Calculated properties

formula  symmetry  functional  ε∞ (r2SCAN)
Ca4Te3S  P-4m2, tetragonal  r2SCAN  4.49
Zn4Te3S  P-43m, cubic  r2SCAN  7.31
In2Ca2S5  P-3m1, trigonal  r2SCAN  4.95
ZnHg2Te3  Cc, monoclinic  r2SCAN  12.27
TiCu3CsSe4  P2_1/m, monoclinic  r2SCAN  6.45
Mg4Te3S  R3m, rhombohedral  r2SCAN  4.76
WZr3N6  Cmc2_1, orthorhombic  r2SCAN  8.71
SrAs2O6  P-31m  r2SCAN  3.27
Mg2Ge2As3P  C2  r2SCAN  9.58
BaIn2Te4  Cccm  r2SCAN  7.47
In2Cd3S6  R3, rhombohedral  r2SCAN  5.35
scandium(III) selenide  Pnma, orthorhombic  r2SCAN  10.03
Tm3Sc2Al3O12  Ia-3d  r2SCAN  3.65
Ti2Sc2O7  Fd-3m, cubic  r2SCAN  5.88
CuMg2GaSe4  I-4  r2SCAN  5.98
HgCuSeI  Pna2_1, orthorhombic  r2SCAN  8.07
CuBTeSe  Cc, monoclinic  r2SCAN  10.15
BeY2O4  Pnma, orthorhombic  r2SCAN  3.52
magnesium orthogermanate  Fd-3m, cubic  r2SCAN  3.17
Cd3ZnS4  P-43m  r2SCAN  5.51
Cd3CaSe4  P-43m, cubic  r2SCAN  5.55
Mg3SeS2  P-3m1, trigonal  r2SCAN  5.19
ZnCd3Se4  P-43m, cubic  r2SCAN  6.53
beta-aluminum titanate  Cmcm, orthorhombic  r2SCAN  3.85